Simulation summary

A C atom (bonded to O and 2 Co, and to N of the surface) of intact adsorbed dicobalt hexacarbonyl tert-butylacetylene on clean β-Si3N4(0001) slab (adsorption density 0.67 nm⁻²) was studied in r2SCAN ΔSCF on r2SCAN+rVV10 geometries (remark: not checked against measurements; the surface is metastable, as it has a lower form; partly dissociated, with a bond stretched by over 18%; at best metastable, as a reacted form is lower; a bond of the surface opens), where its initial-state part of the C 1s shift (relative to C bonded to O and Co in gaseous CCTBA, a mean over 6 such atoms) equals 1.11 eV.

Within r²SCAN, an O atom (bonded to 3 In and 1 Zn at 2.08 to 2.19 Å) in amorphous In-Zn-O with In:Zn = 1:1 (sample 7, generated by quenching, no defect introduced) (remark: such values missed their lab check; a learned potential made the glass) is found to have a ¹⁷O quadrupole coupling constant (C_Q) of 3.38 MHz and a quadrupole asymmetry parameter η of 0.30.

TS2 for the aqueous H2O2 oxidation of the Si-Si bond in the Si(OH)3-SiH2OH silicon cluster (3 further explicit waters, etchant at 1 mol/L, multistep oxidation; at this point: H transfer) was studied in ωB97M-V/SMD//B3LYP-D4, where its Wiberg index of the scissile Si–Si bond to the leaving group equals 0.81, its IAO partial charge of the central Si equals 1.50 e and its net atomic charge of the leaving Si from IAO population analysis equals 0.73 e.

A C atom (in C11H24N3Zr; bonded to H, 2 C and Zr) of reacted ZrCp(NMe2)3 (turned into C11H24N3Zr (with H from the slab, on Hf and O)) on HfO2(001) (monoclinic, hydroxylated, bridging OH at 7.6 nm⁻²) (adsorption density 0.95 nm⁻²) was studied in HSE06 ΔSCF on r2SCAN+rVV10 geometries (remark: not checked against measurements; other products may be lower), where its core-level C 1s binding-energy shift relative to C bonded to H, 2 C and Zr in gaseous ZrCp(NMe2)3 equals -1.34 eV.

Within r²SCAN, a complex of substitutional In and substitutional Pt in c-silicon (total magnetic moment 1 μB for q = 0 and 0 μB for q = -1) is found to have an offset ΔQ of the potential energy curve minima for charge states 0 and -1 of 2.71 amu^½ Å and a peak atomic displacement for the 0/-1 charge-state pair of 0.14 Å.

Within r2SCAN ΔSCF on r2SCAN+rVV10 geometries, an N atom (in C2H6N; bonded to 2 C, and to 2 Au of the surface) of the adsorbed product of the step SiMe3(NMe2) → SiMe3* + NMe2* on clean Au(111) surface (adsorption density 0.86 nm⁻²) (remark: not checked against measurements; the real surface's full reconstruction is left out; the product may have lower forms) is found to have a core-level N 1s binding-energy shift (relative to N bonded to 2 C and Si in gaseous SiMe3(NMe2), after adding the adsorbate-free surface's work function) of -1.19 eV, an initial-state contribution to ΔEB(N 1s), referred to the vacuum level by adding the adsorbate-free slab's work function, relative to the N site with one Si and 2 C neighbors in (CH3)3SiN(CH3)2(g) of 2.51 eV and a final-state term of ΔEB(N 1s) relative to N bonded to 2 C and Si in gaseous (CH3)3SiN(CH3)2 (adsorbate-free work function φ added to the surface EB) of -3.70 eV.

Within optB88-vdW//rev-vdW-DF2, the reaction Rh(EtCp)(CO)2* → Rh(cyclo[C(CHCH3)CHCHCHCH])(CO)2* + H* on Rh(111) precovered with 5.7 NH per nm² (1.57 nm² of surface per periodic cell) (remark: the same calculation in rev-vdW-DF2 missed its lab check on clean surfaces' barriers) is found to have an activation energy from the adsorbed reactant of 0.87 eV, a transition-state energy referenced to the vapor-phase reactant of -1.67 eV and a ΔEa,app (covered − clean), with gas-phase reference states of 1.13 eV.

Within r²SCAN, the (100) surface of TiAl (titanium aluminide) in P4/mmm (L1_0 phase, relaxed (1×1) slab of 15.9 Å, cleavage between layers spaced 1.99 Å, both faces terminated by Ti and Al, the Al lying 1.95 Å under the top atom) (remark: r2SCAN probably overstates the clean faces' magnetism) is found to have an out-of-plane displacement Δz from the bulk site (positive outward) of 0.02 Å, a lateral displacement relative to the bulk-terminated position of 0.00 Å, a Bader charge of -0.67 e, a nearest-neighbor Al-Al distance of 2.784 Å and a local magnetic moment of 0.02 μB.